Calculated properties

We ran r2SCAN shifted to the HSE06 gap on Ba2OsN4 (space group P2_1/m) and found that its refractive index at 589 nm (along b) is 2.43, its refractive index at 589 nm (at 35° from c) is 2.45 and its refractive index at 589 nm (at 17° from a) is 2.49. When MgAg4Ga2 (space group I4/mmm) is calculated with DFT (r2SCAN), the resistivity times mean free path along worst axis is 16.0 ×10⁻¹⁶ Ω m². When RbGaThBr6 (space group P-31c) is calculated with r2SCAN+rVV10, the electrons per atom (filled shells, Rb 4p) is 6.0, the band centre from the valence band top (filled shells, Rb 4p) is -9.81 eV, the electrons per atom (filled shells, Ga 4s) is 2.0, the band centre from the valence band top (filled shells, Ga 4s) is -2.50 eV, the electrons per atom (filled shells, Ga 4p) is 0.9 and the electrons per atom (filled shells, Th 6d) is 2.1. When Fe2CrCl8 (space group Cm) is calculated with r2SCAN+U+rVV10, the electrons per atom (filled shells, Fe 3d) is 6.0, the band centre from the valence band top (filled shells, Fe 3d) is -5.12 eV, the electrons per atom (filled shells, Cr 3d) is 4.5, the band centre from the valence band top (filled shells, Cr 3d) is -3.23 eV, the electrons per atom (filled shells, Cl 3p) is 5.5 and the band centre from the valence band top (filled shells, Cl 3p) is -3.01 eV. When Y2RuIr (space group Fm-3m) is calculated with DFT (r2SCAN), the unscreened plasma energy of free electrons is 6.46 eV, the lowest plasmon is 11.02 eV, the plasmonic quality −ε1/ε2 at 633 nm is 0.66, the sunlight absorbed by an opaque piece is 39 %, the daylight through a 10 nm film is 45 % and the mean interband ε2 from 800 to 2500 nm is 21. When CsCu2PtCl8 (space group R-3) is calculated with r2SCAN+U+rVV10, the magnetisation is 0.040 T and the spin polarisation at Fermi level is -100 %. When LiAuGa2Te4 (space group I-4) is calculated with hybrid DFT (HSE06), the calculated least direct gap is 1.50 eV, the calculated band gap with spin-orbit coupling is 1.25 eV and the calculated least direct gap with spin-orbit coupling is 1.25 eV. We ran DFT (r2SCAN) on Sc2IrSi2 (space group P4/mbm) and found that its states at the Fermi level is 0.57 per eV per atom. When CuZn2F6 (space group P4_2/mnm) is calculated with DFT (r2SCAN), the calculated least direct gap is 1.11 eV. When MgGa6Al (space group P4/mmm) is calculated with DFT (r2SCAN), the elastic constant (C11) is 92.9 GPa, the elastic constant (C12) is 28.2 GPa, the elastic constant (C13) is 50.7 GPa, the elastic constant (C33) is 114 GPa, the elastic constant (C44) is -4.0 GPa and the elastic constant (C66) is 8.3 GPa. We ran DFT (r2SCAN) on LaRh5As2 (space group Immm) and found that its unscreened plasma energy of free electrons is 3.54 eV, its least unscreened plasma energy over polarisations is 2.90 eV, its lowest plasmon is 14.70 eV, its plasmonic quality −ε1/ε2 at 633 nm is 0.05, its sunlight absorbed by an opaque piece is 41 % and its daylight through a 10 nm film is 20 %. We ran DFT (r2SCAN) on Ag4TeS (space group C2/c) and found that its states at Fermi level with spin-orbit coupling is 0.008 per eV per atom. When Ta4BTe8 (space group Pbam) is calculated with r2SCAN+rVV10, the unscreened plasma energy of free electrons is 1.90 eV, the least unscreened plasma energy over polarisations is 0.80 eV, the lowest plasmon is 19.48 eV, the sunlight absorbed by an opaque piece is 58 %, the daylight through a 10 nm film is 37 % and the width of hyperbolic range is 0.00 eV. When CsNiGaF6 (space group Imma) is calculated with r2SCAN+U, the hole mass (along a) is 1.8 m_e. We ran r2SCAN+rVV10 on ZrSeSI2 (space group P-1) and found that its energy above hull is 11 meV/atom, its cohesive energy is 4.01 eV/atom, its density is 4.77 g/cm³ and its formation energy with spin-orbit coupling is -1.066 eV/atom. When Cs2TlCd2F7 (space group I4/mmm) is calculated with DFT (r2SCAN), the electron effective mass is 0.61 electron masses.